DFT results

Formula & Symmetry & Case & Theory & Average volume per atom [Å3/atom] \\
\hline
Cu$_{7}$Ag & P$\bar{6}$m2 & (10$\bar{1}$0)-plane biaxial strain: -0.75% & r²SCAN & 12.2 \\